First-principles data

loss of neutral O$_2$CH from gas-phase Cu(O$_2$CH)⁺ to give Cu⁺ by ωB97M-V//ωB97X-D3(BJ) (remark: not checked against measurements; the double hybrid and the other functionals disagree) => fragmentation energy at 0 K 2.39 eV